Computed values

Mg2HgZnTe3Se in Pm was studied in PBEsol, where its compression modulus equals 43 GPa.

Ga2AsPS6Se2 in P1 was studied in r2SCAN, where its calculated density equals 3.357 g/cm³, its mean nearest-neighbour (NN) spacing equals 2.173 Å, its cell length a equals 6.006 Å, its lattice parameter b equals 6.116 Å, its unit-cell edge length c equals 8.077 Å and its average nearest-neighbor distance around As (CN = 4) equals 2.220 Å.

Within rev-vdW-DF2, SiGe in #44 is found to have a calculated band gap E<sub>g</sub> of 0.16 eV. In the lab, Si0.5Ge0.5 (alloy, amorphous) shows an optical gap of 1.43 eV (film, hydrogenated a-Si,Ge:H, about 50 at.% Ge, magnetron sputtered, Tauc plot).

the cobalt iron silicide Co<sub>2</sub>FeSi in #225 (-3.6% uniaxial strain along [001], other dimensions held) was studied in LDA, where its calculated band gap E<sub>g</sub> equals 0.00 eV.